SrPdIn4 (space group No. 63) by DFT-r2SCAN → permittivity at 633 nm (ε1) -16, permittivity at 633 nm (ε2) 19
Pd2Te3 (space group R-3c) by r2SCAN+rVV10 → resistivity times mean free path along worst axis 19.5 ×10⁻¹⁶ Ω m²
CeOsP2 (space group No. 166) by DFT-r2SCAN → electron density of states mass 1.7 m_e, effective density of conduction states at 300 K 5.3e+19 per cm³, distance to the next conduction band 0.16 eV, hole mass 0.80 m_e, hole density of states mass 2.8 m_e, effective density of valence states at 300 K 1.2e+20 per cm³
Mg4MnRh5 (space group P4/mmm) by DFT-r2SCAN → states at the Fermi level per eV per atom of its element (Mn 3d) 0.37, states at the Fermi level per eV per atom of its element (Rh 4d) 0.62
Pd6AgZn5 (space group No. 71) by DFT-r2SCAN → nearest neighbours (Pd–Zn) 2.58 Å, nearest neighbours (Pd–Ag) 2.75 Å
Sc2FeNiC (space group No. 123) by DFT-r2SCAN → nearest neighbours (Fe–C) 1.80 Å, nearest neighbours (Sc–C) 2.26 Å, nearest neighbours (Sc–Ni) 2.89 Å
MgAl2O4 (space group No. 160) by DFT-r2SCAN → gap slope with pressure 41.4 meV/GPa, calculated gap slope with log volume -8.27 eV, calculated least direct gap slope with log volume -8.23 eV, hydrostatic bulk modulus 200 GPa [experiment: MgAl2O4 (Fd-3m): bulk modulus 196.2 GPa]
La4AgTe2Se (space group No. 10) by r2SCAN+rVV10 → site moments (Ag) 0.05 μB
YIr2O6 (space group No. 162) by DFT-r2SCAN → largest spin moment within a sphere 0.63 μB
Mg3Pt2Si2 (space group No. 57) by DFT-r2SCAN → states at the Fermi level per eV per atom of its element (Pt 5d) 0.13, states at the Fermi level per eV per atom of its element (Si 3p) 0.31
Co(SO4)2 (space group No. 12) by DFT-HSE06 → calculated least direct gap 2.44 eV
PrNiSi2 (space group No. 63) by DFT-r2SCAN → elastic constant (C11) 186 GPa, elastic constant (C12) 86.2 GPa, elastic constant (C13) 65.9 GPa, elastic constant (C22) 198 GPa, elastic constant (C23) 88.2 GPa, elastic constant (C33) 221 GPa
BiMgRh2O6 (space group No. 146) by DFT-r2SCAN → electrons per atom (filled shells, Bi 6s) 1.7, band centre from the Fermi level (filled shells, Bi 6s) -9.04 eV, electrons per atom (filled shells, Bi 6p) 1.2, band centre from the Fermi level (filled shells, Bi 6p) -5.41 eV, electrons per atom (filled shells, Rh 4d) 7.2, band centre from the Fermi level (filled shells, Rh 4d) -2.97 eV
SrSnAs (space group No. 129) by r2SCAN+rVV10 → colour CIELAB (L*) 71, colour CIELAB (a*) 0.00, colour CIELAB (b*) 13, colour CIELAB (C*) 13
elpasolite (NH4)2NaCrF6 by r2SCAN+U → electrons per atom (filled shells, F 2p) 5.7, band centre from the valence band top (filled shells, F 2p) -3.35 eV
Au12Zn6In (space group R-3) by DFT-r2SCAN → states at the Fermi level per eV per atom of its element (Au 5d) 0.069, states at the Fermi level per eV per atom of its element (Zn 3d) 0.005, states at the Fermi level per eV per atom of its element (In 5s) 0.11, states at the Fermi level per eV per atom of its element (In 5p) 0.44